| compound | space group | theory | energy relative to the P3221 phase [meV per atom] |
|---|---|---|---|
| SiO₂ | I4₁/amd | DFT-PBEsol | 125.1 |